[HSE06] MoPt2-type WPt2, -2.25% [100] uniaxial strain: mean atomic volume = 15 Å3/atom
[r²SCAN] LiY2AuO2Te2 in P-4m2, No. 115, +2.4% [100] uniaxial strain: mean atomic volume = 20 Å3/atom
[HSE06+D3(BJ)] Bi2S2Se in R-3m, No. 166: mean atomic volume = 26 Å3/atom
[LDA] Mg2Cd3S5 in I-4m2, No. 119: mean atomic volume = 23 Å3/atom